## gas-phase dissociative ionization e⁻ + SiH3(SiMe3) → SiH2(SiMe3) + H⁺ + 2 e⁻
CCSD(T)//ωB97X-D3(BJ) results
remark: not checked against measurements
thermochemical threshold energy at 0 K: 17.34 eV